Simulation summary

At the LAK with a full core hole on r²SCAN geometries level, an O atom (of a hydroxyl; neighbours In at 2.19 Å (which has 5 O), In at 2.31 Å (6 O), In at 2.47 Å (5 O); H at 0.974 Å; 0.97 Å from the defect) at interstitial H (charge +1; as a hydroxyl; nearest metals In at 2.6 Å, In at 2.7 Å, In at 3.1 Å, In at 3.3 Å and In at 3.4 Å) in am-In2O3 (remark: such values missed their lab check; a learned potential made the glass; includes a lasting rearrangement of the glass) shows a ΔE_onset (O K-edge XAS, relative to the same atom without the defect) of 2.31 eV and an O K-edge NEXAFS centroid shift referenced to the same atom without the defect of 0.88 eV.

At the rev-vdW-DF2 level, Ni(CH2CHCH2)Cp adsorbed on Ni/Si-terminated NiSi(111) precovered with 2.6 N(CH3)2 per nm² (1.16 nm² surface supercell) shows a minimum adsorbate–surface Ni–Si distance of 2.20 Å, a minimum adsorbate–surface C–Si distance of 1.94 Å, a maximum Ni-C bond length within the adsorbate of 2.13 Å and a longest C–C bond in the adsorbed species of 1.48 Å.